Simulation summary

Crystal; Space group; Functional; Remark; Highest optical phonon frequency at Γ [cm⁻¹]
As2BaMg; #187; SevenNet-0 (machine-learned potential); without LO-TO splitting; 209
C3Ca3Se; #65; PBEsol+D4; without LO-TO splitting; 1684